| compound | space group | method | strong-absorption onset (α = 10 μm⁻¹) [eV] | optical reflectance for 589 nm light [%] | n(589 nm) | optical constant k at λ = 589 nm | n(193 nm) | optical constant k at λ = 193 nm |
|---|---|---|---|---|---|---|---|---|
| Ta2LuLaN4O2 | #42 | RS-DDH | 2.333 | 31.26 | 3.532 | 0.120 | 2.103 | 1.375 |
| AgLi2PSe4 | #121 | PBEsol+D3(BJ) | 1.884 | 33.15 | 3.363 | 1.043 | 2.432 | 1.387 |
| In2Sb4O8BrCl | #139 | HSE12 | 4.039 | 16.63 | 2.377 | 0.000 | 3.036 | 1.534 |
| Cu2CdGeSe3S | Cm | DFT-r2SCAN | 1.451 | 26.41 | 2.770 | 0.919 | 2.144 | 1.755 |